- BeMo2CN2 (No. 160): r²SCAN bulk modulus 310 GPa
- Th6Ir2O8H9 (No. 83): r²SCAN+rVV10 bulk modulus 158 GPa
- Mg3GaN3 (No. 12): r²SCAN bulk modulus 134 GPa
- Th2Mn3Si (No. 166): r²SCAN bulk modulus 68 GPa
- SrIn2Ge6As2 (No. 164): r²SCAN bulk modulus 60 GPa
- FeCrTi2Si2O10 (No. 5): r²SCAN+U bulk modulus 181 GPa
- Li22Co11O20F4 (No. 5): r²SCAN+U bulk modulus 106 GPa
- AgMo2AsS3 (No. 6): r²SCAN+rVV10 bulk modulus 56 GPa
- Sc6Ga2B (No. 225): r²SCAN bulk modulus 72 GPa
- Sr3Ti2TcO9 (No. 164): r²SCAN+U bulk modulus 189 GPa
- VFe2Ni9 (P-3m1): r²SCAN bulk modulus 222 GPa
- Mn5Cu3 (No. 123): r²SCAN bulk modulus 97 GPa